Simulation summary

Q: What does HSE06 on r2SCAN geometries give for an O atom (bonded to 2 Ga and 1 Zn; 2.91 Å from the defect) (the lower in coupling of 2 such) at an O vacancy holding one H (charge -1; as H on metal; the missing O was bonded to 1 Ga and 2 Zn; nearest metals Ga at 1.6 Å, Zn at 2.4 Å, Zn at 2.8 Å, Zn at 3.3 Å and Ga at 3.3 Å) in InGaZnO4 (amorphous, low density, 5.53 g/cm³) (remark: such values missed their lab check; a learned potential made the glass; metals trap two of the electrons, and in HSE06 such forms are almost never as stable as charge +1)?
A: The quadrupole coupling C_Q of ¹⁷O is 5.31 MHz.